[MVS] (100)-oriented Zr2Fe2CSi2 surface (space group C2/m, monoclinic), 4.0 Å film: density of states within about 0.2 eV of the Fermi energy = 0.815 states/eV per atom
[HSEsol] Sr3Bi2 (space group P-3m1), (11-20) surface, 5.6 Å film: computed Eg (direct) = 0.827 eV